Calculated properties

- BaCuScSe3 in P21/m: PET-MAD-S 1.6 (machine-learned potential) formation enthalpy -1.7 eV/atom
- ordered PbSe0.6Te0.4 in Immm: LDA (remark: doubtful: it includes the strain energy of another functional's geometry) formation enthalpy -0.4 eV/atom
- KCdSbBr6 in P312: SCAN+rVV10 (remark: doubtful: it includes the strain energy of another functional's geometry) formation enthalpy -1.2 eV/atom
- CdPtH6 in R-3: LDA (remark: doubtful: it includes the strain energy of another functional's geometry) formation enthalpy 0.0 eV/atom